- Cs2KNiF6 (space group Fm-3m), (110) surface, 12.5 Å film: WC electronic density of states near the Fermi level (within about 0.2 eV) 0.586 states/eV per atom, electron spin polarization in an energy window around E$_{F}$ -36.69 %, largest atomic spin magnetic moment 1.936 μB
- (010) alpha-PbO$_{2}$ surface (space group Pbcn), slab thickness = 8.9 Å: r²SCAN surface energy per unit area 1.06 J/m²
- Cs$_{2}$HfBrI$_{5}$ (space group I4mm), Sr substitutional on Cs ($\mathrm{Sr_{Cs}}$), sublattice concentration 1/8: GGA-PBEsol energy of substitution 0.60 eV
- ScPd$_{5}$S (space group P4/mmm), neutral Sc self-interstitial ($\mathrm{Sc_{i}}$), supercell of 28 atoms: HSE electronic density of states near the Fermi level (within about 0.4 eV) 0.260 states/eV per atom
- (010) In$_{2}$SnTeO$_{8}$ surface (space group Cmmm), slab thickness = 10.5 Å: HSE12s+SOC electron affinity (EA) 5.70 eV
- antifluorite Li2S (space group Fm-3m), Cd substituting for Li, 1 in 32: HSE06@PBE calculated widest band gap in the vicinity of the Fermi level 3.261 eV, calculated energy of the lowest unoccupied state relative to the highest occupied state 0.776 eV, cell spin magnetic moment 1 μB, largest atomic spin magnetic moment 0.160 μB
- ordered MoAs$_{0.75}$P$_{0.25}$ (space group Pm), Sb substitutional on As ($\mathrm{Sb_{As}}$) (site 1 of 3), sublattice concentration 1/12: vdW-DF2 electronic density of states near the Fermi level (within about 0.4 eV) 0.668 states/eV per atom
- BaIr$_{4}$Si$_{4}$ (space group I4/m): GGA-PBEsol frequency of the lowest Γ-point optical mode (negative values denote imaginary frequencies) 75.01 cm-1
- MgScAlO4 (space group Imma), neutral F interstitial, 28-atom cell: r²SCAN calculated widest band gap in the vicinity of the Fermi level 1.915 eV, calculated energy of the lowest unoccupied state relative to the highest occupied state 1.915 eV
- MgYPt$_{2}$P$_{2}$ (space group P6$_{3}$/mmc), Lu substitutional on Y ($\mathrm{Lu_{Y}}$), sublattice concentration 1/6: r²SCAN electronic density of states near the Fermi level (within about 0.4 eV) 0.334 states/eV per atom
- (100) BaRu$_{2}$O$_{6}$ surface (space group Pbam), slab thickness = 9.0 Å: HSE (remark: doubtful) WF 5.12 eV
- Rh6NiAl5 (space group Cmmm), (010) surface, 6.3 Å film: PBEsol+SOC electronic density of states near the Fermi level (within about 0.2 eV) 0.796 states/eV per atom, largest atomic spin magnetic moment 0.550 μB, largest absolute orbital contribution to an atom's magnetic moment 0.056 μB
- (100) V$_{3}$Si$_{2}$ surface (space group P4/mbm), slab thickness = 12.6 Å: MS1 electronic density of states near the Fermi level (within about 0.2 eV) 0.655 states/eV per atom
- (010) ordered AlP$_{0.2}$As$_{0.2}$Sb$_{0.6}$ surface (space group Imm2), slab thickness = 8.4 Å: PET-OMAD-S (machine-learned potential) surface energy per unit area 0.66 J/m²
- (100) TiTa$_{2}$Nb$_{2}$ surface (space group C2/m), slab thickness = 6.7 Å: PET-OMat-S (machine-learned potential) surface energy per unit area 2.51 J/m²
- chalcopyrite MgGeAs$_{2}$, Au substitutional on Mg ($\mathrm{Au_{Mg}}$), sublattice concentration 1/8: r²SCAN calculated widest band gap in the vicinity of the Fermi level 0.793 eV, calculated energy of the lowest unoccupied state relative to the highest occupied state 0.000 eV
- SrMg$_{2}$P$_{2}$ (space group P$\bar{3}$m1): LDA calculated lowest direct bandgap 2.050 eV
- (101) NbSiSb surface (space group P4/nmm), slab thickness = 6.6 Å: GGA-PBEsol WF 4.73 eV
- Hf$_{2}$TaSe$_{3}$Te$_{3}$ (space group Cm): MGGAC electronic density of states near the Fermi level (within about 0.4 eV) 0.363 states/eV per atom
- MnFe (space group R$\bar{3}$m): GGA-PBEsol unit-cell edge length a 3.921 Å, cell parameter along the c axis 4.800 Å, volumetric mass density 8.637 g/cm^3, nearest-neighbor distance averaged over all atoms 2.400 Å, mean nearest-neighbour (NN) distance of manganese for a coordination number of 8 2.401 Å
- (11$\bar{2}$0) ordered Zr$_{0.5}$Ti$_{0.5}$B$_{2}$ surface (space group P6/mmm), slab thickness = 6.2 Å: r²SCAN WF 4.24 eV
- V$_{3}$Co$_{2}$Ga$_{2}$ (space group R$\bar{3}$m), Ta substitutional on vanadium ($\mathrm{Ta_{V}}$) (next to 4 Co, 6 Ga and 4 V), sublattice concentration 1/12: GGA-PBEsol electronic density of states near the Fermi level (within about 0.4 eV) 1.010 states/eV per atom, electron spin polarization in an energy window around E$_{F}$ 13.04 %, cell spin magnetic moment 7.882 μB, largest atomic spin magnetic moment 0.671 μB
- WSTe, neutral Te vacancy ($\mathrm{V_{Te}}$) in a sheet, 48-atom supercell, referenced to the pure elements: PET-OMat-S (machine-learned potential) formation enthalpy 1.66 eV
- ordered Ga$_{0.8}$Al$_{0.2}$P$_{0.8}$As$_{0.2}$ (space group I$\bar{4}$m2): HSE calculated widest band gap in the vicinity of the Fermi level 2.103 eV, calculated energy of the lowest unoccupied state relative to the highest occupied state 2.103 eV